First-principles data

Formula & Symmetry & Case & Functional & Remark & Seebeck coefficient at 600 K and a carrier concentration of 1e+18 cm⁻³ [μV/K] & Seebeck coefficient at 600 K and a carrier concentration of 1e+19 cm⁻³ [μV/K] & Seebeck coefficient at 600 K and a carrier concentration of 1e+20 cm⁻³ [μV/K] & Seebeck coefficient at 600 K and a carrier concentration of 1e+21 cm⁻³ [μV/K] \\
\hline
Mg$_{3}$Zr$_{2}$TiN$_{6}$ & C2/m & holes in the valence band & r²SCAN with spin–orbit coupling & The undoped crystal's own electrons and holes change the coefficient by 10 μV/K or more up to 10¹⁸ per cm³ at 900 K, and the second set's often at heavier doping and lower temperature too. Those values hang on the gap, and on giving electrons and holes the same relaxation time. r2SCAN usually makes a gap too narrow. HSE06 gives these bands a gap of 1.72 eV & 684 & 487 & 297 & 134 \\
pyrochlore Pt$_{2}$In$_{2}$O$_{7}$ & - & conduction-band electrons & r²SCAN with spin–orbit coupling & - & -820 & -622 & -428 & -250 \\